wurtzite AlN with Zn on 16.7% of the cation sites and Zr on 16.7% of the cation sites, (0001) film at -1% biaxial strain, one quasi-random Al32Zn8Zr8N48 cell, lowest unconstrained path found for polarization reversal in 48 formula units / r2SCAN+rVV10 / average volume per cation in the transition-state structure 22.89 Å^3 / axial ratio c/a of the saddle-point configuration 1.631 / computed band gap (at the transition state) 2.2 eV
polar orthorhombic (Pca21) Hf0.75Zr0.25O2 with Ba on 6.25% of the cation sites and compensating vacancies on 3.12% of the O sites, stress-free, one quasi-random Hf23Zr7Ba2O62 cell, uniform polarization reversal with oxygen crossing the cation planes, through Pbcm / r2SCAN+rVV10 / average volume per cation in the transition-state structure 33.44 Å^3 / computed band gap (at the transition state) 4.1 eV
Al/P co-substituted Pca2₁ Hf₀.₅Zr₀.₅O₂ (Al on 3.12% of cation sites, P on 3.12% of cation sites), stress-free cell, one SQS of composition Hf₁₅Zr₁₅AlPO₆₄, uniform +P to -P reversal, polar ↔ spacer layers / r2SCAN+rVV10 (remark: the band's highest image may be no saddle; another path to the same state is lower) / average volume per cation in the transition-state structure 36.15 Å^3 / computed band gap (at the transition state) 4.6 eV
polar orthorhombic (Pca21) Hf0.5Zr0.5O2 with Al on 12.5% of the cation sites and Mo on 6.25% of the cation sites, stress-free, one quasi-random Hf13Zr13Al4Mo2O64 cell / r2SCAN+rVV10 / volume per cation site 33.09 Å^3 / ⟨δ_polar⟩ of the anions from fluorite sites 0.188 Å
polar o-HfO₂ with 6.25% of the cations replaced by Nd and 1.56% of the O sites left vacant as compensation, Hf₃₀Nd₂O₆₃ SQS (one configuration), (111) film strained biaxially by +2%, collective polarization reversal, anions crossing the cation planes, Pbcm-mediated / r2SCAN+rVV10 (remark: 4f levels left out) / average volume per cation in the transition-state structure 33.89 Å^3 / computed band gap (at the transition state) 4.0 eV
polar orthorhombic (Pca21) ZrO2 with Mg on 6.25% of the cation sites and W on 6.25% of the cation sites, stress-free, one quasi-random Zr28Mg2W2O64 cell / r2SCAN+rVV10 / volume per cation site 33.56 Å^3 / ⟨δ_polar⟩ of the anions from fluorite sites 0.274 Å
La/Ta-codoped HfO₂ in the antipolar Pbca phase, 6.25 cation% La and 6.25 cation% Ta, 0% biaxial strain relative to the polar phase's (001) plane, lowest-energy orientation for this phase, one Hf₂₈La₂Ta₂O₆₄ SQS cell / r2SCAN+rVV10 / volume per cation site 33.45 Å^3 / average in-plane stress (positive = tensile, negative = compressive) -0.3 GPa
non-polar orthorhombic HfO₂ (space group Pbcn) doped with 6.25 cat.% Gd and charge-balanced by oxygen vacancies on 1.56% of oxygen sites, -2% biaxial strain relative to the polar phase's (001) plane, lowest-energy orientation for this phase, one Hf₃₀Gd₂O₆₃ SQS cell / r2SCAN+rVV10 / volume per cation site 36.00 Å^3 / average in-plane stress (positive = tensile, negative = compressive) -3.2 GPa
polar o-Hf₀.₅Zr₀.₅O₂ with 18.8% of the cations replaced by Ho and 4.69% of the O sites left vacant as compensation, cell and ions relaxed to zero stress, single Hf₁₃Zr₁₃Ho₆O₆₁ SQS cell / r2SCAN+rVV10 (remark: the polar phase is strongly distorted; a more distorted form of the stress-free polar phase is lower) / volume per cation site 34.42 Å^3 / ⟨δ_polar⟩ of the anions from fluorite sites 0.185 Å
cubic zinc-blende AlN with 16.7% of the cations substituted by B and 16.7% by Lu, cell and ions relaxed to zero stress, single Al₃₂B₈Lu₈N₄₈ SQS cell / r2SCAN+rVV10 / volume per cation site 21.28 Å^3
indium-doped wurtzite GaN (16.7% of cation sites), (0001) thin film, -3% epitaxial strain, one Ga₄₀In₈N₄₈ SQS supercell, lowest unconstrained path found for ferroelectric switching of 48 f.u. / r2SCAN+rVV10 / average volume per cation in the transition-state structure 23.42 Å^3 / axial ratio c/a of the saddle-point configuration 1.749 / computed band gap (at the transition state) 1.8 eV
non-polar orthorhombic (Pbcn) HfO2 with La on 6.25% of the cation sites and compensating vacancies on 1.56% of the O sites, clamped to the polar phase's (001) plane at -1% biaxial strain, in its own lowest orientation, one quasi-random Hf30La2O63 cell / r2SCAN+rVV10 / volume per cation site 36.57 Å^3 / average in-plane stress (positive = tensile, negative = compressive) 0.6 GPa